gallium monoarsenide (GaAs) [F-43m], ordered alloy with boron at a site fraction x = 1/8 on the gallium sublattice, neutral Ga7BAs8 cell of symmetry F-43m, in shear on (111) along [11-2], other stresses relaxed / HSE06 on r2SCAN geometries (remark: on a coarse k-mesh that may miss the band edges) / HOMO–LUMO gap at the maximum r2SCAN stress (zero if the dopant introduces carriers) 0.00 eV
elemental silicon (Si) [Fd-3m], ordered alloy with arsenic at a site fraction x = 1/16 on the silicon sublattice, neutral Si15As cell of symmetry F-43m, in shear on (111) along [11-2], other stresses relaxed / HSE06 on r2SCAN geometries (remark: on a coarse k-mesh that may miss the band edges) / HOMO–LUMO gap at the maximum r2SCAN stress (zero if the dopant introduces carriers) 0.00 eV
Σ13 (431)[-111] symmetric tilt grain boundary in diamond-cubic Ge / HSE06 (remark: from thin grains and few k-points, so it can be tenths of an eV off) / calculated band gap E$_{g}$ 0.84 eV / highest occupied level relative to the bulk valence band maximum -0.06 eV / lowest unoccupied level with respect to the bulk conduction band bottom 0.07 eV
Σ = 3 [1-10] (55-1)//(117) asymmetrical tilt boundary in NaCl-type MgO / HSE06 (remark: from thin grains and few k-points, so it can be tenths of an eV off; the two grains' band edges are offset, which narrows the gap) / calculated band gap E$_{g}$ 4.35 eV / highest occupied level relative to the bulk valence band maximum 0.27 eV / lowest unoccupied level with respect to the bulk conduction band bottom -1.30 eV
Si3N4 [P63/m], β-Si3N4-type structure, in tension along [2-1-13], other stresses relaxed / r2SCAN (remark: on a k-mesh that may miss the band edges) / calculated band gap at 0% tensile strain 4.99 eV / calculated band gap at 1% tensile strain 5.01 eV / calculated band gap at 2.5% tensile strain 5.04 eV / calculated band gap at 5% tensile strain 4.90 eV / calculated band gap at 7.5% tensile strain 4.62 eV / calculated band gap at 10% tensile strain 4.31 eV
carborundum (SiC) [P6$_{3}$mc], 4H polytype, in shear on (0001) along [2-1-10], other stresses relaxed / HSE06 on r2SCAN geometries (remark: on a coarse k-mesh that may miss the band edges) / bandgap at the r2SCAN peak stress 0.31 eV
aluminum(III) oxide (Al$_{2}$O$_{3}$) [R-3c], cleavage fracture on (10-11) planes, corundum-type structure, cut between atomic planes 0.44 Å apart, with O outermost on both sides / r2SCAN (remark: on a k-mesh that may miss the band edges) / calculated band gap at a rigid opening of 1.05 Å 3.80 eV / calculated band gap at a rigid opening of 1.4 Å 2.98 eV / calculated band gap at a rigid opening of 1.9 Å 2.27 eV / calculated band gap at a rigid opening of 2.6 Å 1.86 eV / calculated band gap at a rigid opening of 3.6 Å 1.79 eV
VSi2 [P6222], free-standing 0.46 nm diameter [2-1-10] nanowire, 6 atoms per repeat, as V2Si4 / PBEsol on rescaled r2SCAN geometries (remark: its moments gain little, and may vanish with more k-points) / calculated E$_{g}$ 0.16 eV; vs observed: undoped VSi2 (P6222): band gap = 0 eV (a metal, no gap)